Computed values

| Crystal | Method | Remark | Log10 of the forward rate constant in s⁻¹ (200 °C) | Log10 of the forward rate constant in s⁻¹ (300 °C) | Log10 of the forward rate constant in s⁻¹ (400 °C) | Log10 of the backward rate constant in s⁻¹ (300 °C, per site at unit coverages) |
|---|---|---|---|---|---|---|
| reaction AlH(N(CH3)2)* → Al(N(CH3)2)* + H* on Al-terminated θ-CuAl2(001) | harmonic transition-state theory on optB88-vdW//rev-vdW-DF2 | the same calculation in rev-vdW-DF2 missed its lab check on barriers | 3.9 | 5.5 | 6.6 | 9.8 |